Calculated properties

clean monoclinic ZrO2(-111) surface, surface Zr atom (bonded to 6 O, and to N of the adsorbate; 0.8 Å below the adsorbate-free surface's top heavy atom; one of 2 alike) beside intact adsorbed Zr(NMe2)4, θ = 0.75 nm⁻²
functional: HSE06 ΔSCF on r2SCAN+rVV10 geometries
remark: its lab check passed, but had no case like this; at best metastable, as a reacted form is lower; less sure for a transition metal in a compound
core-level Zr 3d5/2 binding-energy shift (relative to the substrate's own line): -0.27 eV